DFT results

Crystal  Case  Functional  Remark  Electron affinity [eV]
As4Se3S3  sheet  r²SCAN+rVV10  doubtful  3.68
ordered Bi2Se0.5S2.5  2D sheet  PBEsol0  doubtful  4.97